Calculated properties

| crystal | case | method | remark | computed mean energy of the third-lowest impurity band in the gap (above the valence band edge) [eV] | computed bottom of the third-lowest impurity band in the gap (above the valence band edge) [eV] | computed top of the third-lowest impurity band in the gap (above the valence band edge) [eV] | filling of the third-lowest impurity band in the gap [%] | share on Se of the third-lowest impurity band in the gap [%] | share on Se's neighbors of the third-lowest impurity band in the gap [%] |
|---|---|---|---|---|---|---|---|---|---|
| In2O3 (Ia-3) at a substitutional Se doping level of 1.9×10²¹/cm³ (4.17% of O positions) | periodic array of neutral dopants, at the undoped r2SCAN lattice, no spin-orbit coupling | TASK on r2SCAN geometries | not checked against measurements | 0.76 | 0.71 | 0.830 | 100 | 31 | 7 |